DFT (PBEsol) run on SiGe5C2 (P-42m) finished: atomic volume = 16.5 Å³ per atom
DFT-LDA run on ordered Cd0.5Zn0.5Cl2 (No. 12), freestanding sheet, 2L finished: VBM depth below vacuum = 8.09 eV
r2SCAN meta-GGA run on MgCo6Si5Ge (P-6m2) finished: electronic density of states near the Fermi level (within about 0.4 eV) = 0.387 states/eV per atom
PBE+D3(BJ) run on Al2SeS (P-6m2), Sn substituting for Al (next to 1 Al and 3 S), 1 in 16 finished: ΔE_sub = 1.71 eV
DFT (PBEsol) run on PtIrSi2 (No. 8), neutral vacancy on the Ir sublattice (V_Ir) (site 3 of 3), 32 atoms per supercell finished: average outward displacement of the defect's nearest neighbors = -0.052 Å, largest displacement magnitude among host-lattice atoms = 0.162 Å
DFT (PBE) run on MgZn2O3 (C2), (100) surface, 9.7 Å film finished: surface energy = 1.24 J/m^2
DFT (PBEsol) run on VNbHf6N8 (No. 10) finished: enthalpy of formation = -1.77 eV per atom
DFT (PBE) run on Hf4N3 (I4/mmm) finished: enthalpy of formation = -1.49 eV per atom
LAK run on Cd6Se2STe3 (No. 157) (remark: doubtful: it includes the strain energy of another functional's geometry) finished: mixing enthalpy with respect to P3m1 Cd2STe and P3m1 Cd2SeTe = -0.953 meV per atom
PBE+D3(BJ) run on SnSSe (No. 12), freestanding sheet, 2L finished: mean NN distance = 2.635 Å, geometric thickness (center to center of the outermost atoms) = 9.241 Å, mean layer spacing = 5.971 Å
MACE-MPA-0 (machine-learned potential) run on VScS2Se2 (No. 156), neutral S-on-Se antisite defect (S_Se) (next to 3 Sc), 24-atom host supercell, chemical potentials taken from the elemental phases (remark: doubtful: it includes the strain energy of another functional's geometry) finished: ΔE_f = -0.12 eV
DFT (PBEsol) run on Cd2PI (R3m), (11-20) surface, 8.7 Å film finished: VBM depth below vacuum = 5.34 eV
DFT (PBEsol) run on Zn4SSe3 (R3m), (11-20) surface, 7.9 Å film finished: surface energy = 0.41 J/m^2
DFT-LDA run on ordered BeTe0.5Se0.5 (No. 8) finished: atomic volume = 19.0 Å³ per atom
r2SCAN+D3(BJ)-ATM run on ordered ZrSSe0.5Te0.5 (No. 6), freestanding sheet, 2L finished: cleavage energy = 0.27 J/m^2
r2SCAN+rVV10 run on ordered GeS0.25Te0.75 (No. 6) (remark: doubtful: the gap is so narrow that the bands may be inverted) finished: electron band mass = 0.22 mₑ